When Y₅Pb₂O₁₂ (C2/m) is calculated with SevenNet-0 (machine-learned potential), the lowest q = 0 optical phonon frequency ν_opt (minus sign if imaginary) is 67.11 cm⁻¹.
We ran GLLB-SC on Ge2SeTe (Pmn21) (-1.2% biaxial strain in the (010) plane) and found that its direction-averaged hole mass mh (harmonic mean) is 0.186 m_e.
When LaPtPb₂Si (I4mm) is calculated with rev-vdW-DF2, the density of electronic states g(E) within roughly 0.2 eV on either side of the Fermi level is 0.389 states/eV per atom, the Hill shear modulus is 15.03 GPa, the E_Hill is 41.99 GPa, the C11 is 83.91 GPa, the C12 is 60.23 GPa and the C13 is 59.27 GPa.
We ran PET-OMat-S+D3(BJ) (machine-learned potential) on HfZr₂PtSe₈ (Pm) and found that its mean atomic volume is 23.3 A^3/atom.